{"formula": "hexagonal lanthanum oxide", "sg": "P-3m1", "case": "Mn on the La site, charge +1, spin 3/2, about Cs symmetry, nucleus: La with 7 O at 2.36 to 2.70 Å, 3.95 Å from the atom with the most spin, mean of 2 alike", "xc": "PBEsol on HSE06 geometries", "remark": "hardly checked against measurements for such a metal; this charge is never the stable one; the isotropic part lacks core polarization", "isotropic hyperfine constant a_iso of ¹³⁹La [MHz]": 0.33, "lanthanum-139 axial hyperfine parameter b (with A∥ = a + 2b) [MHz]": -0.32}